| Crystal | System | Method | Remark | Result |
|---|---|---|---|---|
| amorphous multicomponent oxide with In, Ga and Zn cations in a mole ratio of 4:2:3 | In atom (bonded to 5 O; to 6 O without the defect; 2.30 Å from the defect) at an O vacancy holding one H (charge +1; as H on metal; the missing O was bonded to 2 In and 1 Ga; nearest metals Ga at 1.7 Å, In at 2.2 Å, In at 2.3 Å, Zn at 2.7 Å and Zn at 3.5 Å) | HSE06 on r²SCAN geometries | such values missed their lab check, which had only other elements; a learned potential made the glass | quadrupole coupling C_Q of ¹¹⁵In 229 MHz |
| amorphous In-Ga-Zn oxide (In:Ga:Zn = 3:1:2) | In atom (bonded to 5 O at 2.07 to 2.26 Å), defect-free, quenched sample 4 | r2SCAN | such values missed their lab check, which had only other elements; a learned potential made the glass | quadrupole coupling C_Q of ¹¹⁵In 331 MHz; field-gradient asymmetry η 0.33 |
| a-In-Ga-O (cation ratio In:Ga = 1:2) | In atom (bonded to 5 O at 2.05 to 2.28 Å), no defects, quench #1 | r2SCAN | such values missed their lab check, which had only other elements; a learned potential made the glass | quadrupole coupling C_Q of ¹¹⁵In -208 MHz; field-gradient asymmetry η 0.74 |
| amorphous InGaZnO₄ | In atom (bonded to 5 O and 1 H; to 5 O without the defect; 1.93 Å from the defect) at interstitial H (charge -1; as H on metal; nearest metals Zn at 1.6 Å, In at 1.9 Å, Zn at 2.6 Å, Ga at 3.0 Å and In at 3.3 Å) | r2SCAN | such values missed their lab check, which had only other elements; a learned potential made the glass; usually not the lowest form at this charge | quadrupole coupling C_Q of ¹¹⁵In -120 MHz; field-gradient asymmetry η 0.32 |